Formula & Case & Functional & Remark & Classical electron capture barrier at charge +2 from the configuration coordinate diagram [eV] \\
\hline
bixbyite indium oxide & vanadium incorporated on the indium sublattice, on the In site with 6 O neighbours at a mean 2.19 Å, net spin 0 μB at charge +2 and 1 μB at charge +1 & DFT-r2SCAN & such barriers missed their lab check, and real ones can be far lower & 0.06 \\